Task: estimate the rVV10 result for Se_S (site 2 of 8) in Hf4ZrS8Te2 (P3m1) (substituted fraction x = 1/24).
Answer: substitution energy 0.61 eV

Q: What does SevenNet-0 (machine-learned potential) give for Te substituting for In in zinc-blende InAs (F-43m) (1 in 16)?
A: The substitution energy is 1.24 eV.

Q: What does HSE06 give for S_Sb in HgSbP (P3m1) (substituted fraction x = 1/9) (remark: doubtful: it includes the strain energy of another functional's geometry)?
A: The substitution energy is 1.06 eV.

Task: estimate the HSE06 result for S_Cl (site 1 of 2) in FrAuCl3 (I4/mmm) (substituted fraction x = 1/24) (remark: doubtful: it includes the strain energy of another functional's geometry).
Answer: substitution energy 2.38 eV